Q: What does HSE06 ΔSCF on r²SCAN+rVV10 geometries give for a surface Hf atom (bonded to 6 O, and to O of the adsorbate; 1.8 Å below the adsorbate-free surface's top heavy atom; one of 2 alike) beside reacted acetylacetone (enol) (split into C5H7O2 (on Hf) and H (on O)) on hydroxylated monoclinic HfO2(-111), with 2.3 terminal OH and 2.3 bridging OH per nm² (coverage 0.76 per nm²) (remark: its lab check passed, but had no case like this; its calibration, in a metal, may not carry over; other products may be lower; less sure for a transition metal in a compound)?
A: The Hf 4f7/2 binding energy (referenced to the vacuum level of the adsorbate-free surface, calibrated to one measured line) is 21.43 eV.